At the HSE06 on r2SCAN geometries level, an O atom (bonded to 2 Ga and 1 Zn at 1.80 to 1.97 Å) in a-Ga-Zn-O (cation ratio Ga:Zn = 5:1) (defect-free, melt-quenched sample 7) (remark: such values missed their lab check; a learned potential made the glass) shows a C_Q(¹⁷O) of 5.11 MHz.